{"compound": "cubic potassium tin oxide K2Sn2O3", "space_group": "I213", "method": "r2SCAN", "modulus of elasticity in shear [GPa]": 19, "Young's modulus of elasticity [GPa]": 46}